The reaction RuO4 → RuO3* + O* at a full inhibitor layer of methanethiol (bound by MeSH → CH3S* + ½ H2; 6.1 per nm²) on clean (111) surface of copper (A = 1.48 nm² per cell) was studied in r²SCAN+rVV10 (remark: not checked against measurements), where its transition-state energy (relative to the separated reactants) equals -1.33 eV, its shift of the transition-state energy by the inhibitor (inhibited less uninhibited surface, each at its best site) equals 1.48 eV and its reaction energy (from the separated reactants to the adsorbed products) equals -2.14 eV.
Slip by 1/2[1-10] on the (111) plane in cubic silicon (Si) in Fd-3m (shuffle set, n = 2×10²⁰ cm⁻³) was studied in PBEsol on r²SCAN geometries (remark: not checked against measurements), where its unstable stacking fault energy (relaxed only along the normal) equals 1435 mJ/m².
Within LAK + Boltzmann transport with a constant relaxation time, L12 Mg3In in Pm-3m (r2SCAN-relaxed structure) (remark: the same calculation in r2SCAN missed its lab check on Hall coefficients for a constant mean free path; the mean Hall coefficient's sign depends on the scattering that is assumed) is found to have an ordinary weak-field Hall coefficient at 295 K (negative if electron-like) of 0.437 ×10⁻¹⁰ m³/C.
Within hybrid DFT (HSE06), a fluorine atom occupying an oxygen lattice site neighboring a fluorine atom occupying an oxygen lattice site in ferroelectric orthorhombic hafnium oxide (minimum-energy configuration at every charge state) (remark: not checked against measurements) is found to have a relaxation volume (charge 0) of 2.3 Å³, a slope of the formation energy with tensile biaxial strain in the (001) plane (charge 0) of 11 meV/% and a slope of the formation energy with tensile strain under uniaxial stress along [100] (charge 0) of 1 meV/%.